DFT results

crystal & space group & system & experimental value & functional & result \\
\hline
Tl2Cu2SnS4 & C222 & - & - & HSEsol & theoretical lowest direct bandgap 1.17 eV; D_calc 6.56 g/cc \\
orthorhombic VKO3 & Pbcm, orthorhombic & - & bulk modulus = 84.7 GPa (single crystal, linear P-V fit, diamond-anvil single-crystal XRD) & r2SCAN meta-GGA & bulk elastic modulus 33 GPa \\
monoclinic AlScCs2S4 & C2/c, monoclinic & - & - & G0W0@r²SCAN, before the exciton & one-shot GW bandgap before subtracting the exciton binding energy 5.16 eV \\
rhombohedral La2Sr2N3Cl & R-3m, rhombohedral & non-spin-polarized & - & HSE06 hybrid DFT & atomic volume 20.5 Å3/atom \\